First-principles data

hexagonal indium nitride (P6₃mc), basal-plane full screw dislocation, Burgers vector 1/3⟨11-20⟩, line along ⟨11-20⟩, core structure: glide set, reconstructed with a double period, dipole array with cores 17 Å apart by DFT (r2SCAN) (remark: not checked against measurements) => prelogarithmic energy factor 0.335 eV/Å, dislocation excess volume per unit length 1.1 Å³/Å